## Zn3S2Te (space group #44)
Stillinger-Weber (force field) results
bulk modulus: 88 GPa

## alpha-quartz silicon dioxide (space group #154), (0001) face, slab thickness = 7.3 Å
DFT (PBEsol) results
electron affinity: 4.92 eV
experiment: SiO2 (amorphous): electron affinity 0.9 eV (298 K)

## Ga2Al3PAs4 (space group #160), (11-20) face, slab thickness = 4.0 Å
hybrid DFT (HSE06) results
ionization energy: 6.03 eV

## ordered Mg0.5Hg0.5S (space group #166), neutral Mg antisite on the Hg site, 28-atom supercell, elemental reference states
DFT (PBEsol) results
defect formation energy: -0.89 eV